Calculated properties

r2SCAN predicts that Fe on the Ge site (Fe_{Ge}) in ScGeNbO₆ in P4₂nm, tetragonal (doped with 25% iron) has a total spin moment m_s of the cell of 4 μ_B and a maximum atom-resolved spin moment of 3.265 μ_B. PBEsol gives Ba on the Y site (Ba_{Y}) (site 1 of 2) in cubic Y₂O₃ in Ia3̄, cubic (sublattice concentration 1/16) a total spin moment m_s of the cell of 1 μ_B and a maximum atom-resolved spin moment of 0.079 μ_B. SCAN+rVV10 predicts that a neutral Br monovacancy (V_{Br}) in CsScCdBr₆ in P312, trigonal (calculated in a cell of 27 atoms) has a total spin moment m_s of the cell of 1 μ_B and a maximum atom-resolved spin moment of 0.482 μ_B. r2SCAN gives Ga on the Cd site (Ga_{Cd}) in CdCr₂SnO₆ in R3, rhombohedral (sublattice concentration 1/4) a total spin moment m_s of the cell of 24.93 μ_B and a maximum atom-resolved spin moment of 3.027 μ_B. PBEsol predicts that Bi on the Si site (Bi_{Si}) in CaHfSiO₅ in C2/c, monoclinic (sublattice concentration 1/4) has a total spin moment m_s of the cell of 1 μ_B and a maximum atom-resolved spin moment of 0.240 μ_B. r2SCAN gives a neutral Ta monovacancy (v_{Ta}) in VTaO₄ in C2/m, monoclinic (calculated in a cell of 36 atoms) a total spin moment m_s of the cell of 7 μ_B and a maximum atom-resolved spin moment of 1.402 μ_B. PBEsol predicts that Mn on the Mg site (Mn_{Mg}) in MgVO₃ in Cmcm, orthorhombic (sublattice concentration 1/6) has a total spin moment m_s of the cell of 11 μ_B and a maximum atom-resolved spin moment of 3.896 μ_B. HSE06 predicts that a neutral Sb monovacancy (V_{Sb}) in Ag₂MnSbSe₄ in Pmn2₁, orthorhombic (calculated in a cell of 32 atoms) has a total spin moment m_s of the cell of 15.9 μ_B and a maximum atom-resolved spin moment of 4.373 μ_B. HSE06 predicts that neutral antisite Tl on the Os sublattice (Tl_{Os}) in OsTlO₃ in R3̄, rhombohedral (calculated in a cell of 40 atoms) has a total spin moment m_s of the cell of 1 μ_B and a maximum atom-resolved spin moment of 1.509 μ_B. PBEsol predicts that La on the Ba site (La_{Ba}) in cubic double perovskite Ba₂ZnReO₆ (sublattice concentration 1/8) (remark: doubtful: the moment doesn't fit the electron count, so bands are partly filled on this k-mesh) has a total spin moment m_s of the cell of 4.81 μ_B and a maximum atom-resolved spin moment of 0.586 μ_B. r2SCAN predicts that Co substituting for Cr in MgMnCr4Se8 in I-4m2 (1 in 8) has a total spin moment m_s of the cell of 31 μ_B and a maximum atom-resolved spin moment of 4.361 μ_B. rVV10 predicts that Al substituting for Cd in MgCdI4 in R-3m (1 in 4) (remark: doubtful: the moment doesn't fit the electron count, so bands are partly filled on this k-mesh) has a total spin moment m_s of the cell of 0.556 μ_B and a maximum atom-resolved spin moment of 0.220 μ_B. LDA gives As substituting for Te in Fr2ZnTe2 in C2/c (1 in 12) a total spin moment m_s of the cell of 1.002 μ_B and a maximum atom-resolved spin moment of 0.291 μ_B. PBEsol predicts that As on the O site (As_{O}) (4-fold site) in pyrochlore In₂Ge₂O₇ (sublattice concentration 1/28) has a total spin moment m_s of the cell of 1 μ_B and a maximum atom-resolved spin moment of 0.238 μ_B. HSE06 predicts that C on the O site (C_{O}) in corundum-type V₂O₃ (sublattice concentration 1/24) has a total spin moment m_s of the cell of 30 μ_B and a maximum atom-resolved spin moment of 1.655 μ_B. r2SCAN gives a neutral La vacancy in BaLa2RuO6 in R-3 (40-atom cell) a total spin moment m_s of the cell of 11 μ_B and a maximum atom-resolved spin moment of 1.838 μ_B.